Computed values

HISS predicts that an N dangling bond backed by two Si, with the N replaced by S, near the interface of Si3N4 on polar GaN (5.4 Å from the Ga-face GaN (0001) interface (interface 1) into the amorphous Si3N4) (remark: one site in one model; not checked against measurements) has a passivation reaction energy (negative if exothermic) exchanging atoms with orthorhombic S8 and N2 molecules (Fermi level at mid-gap of GaN) of -0.82 eV.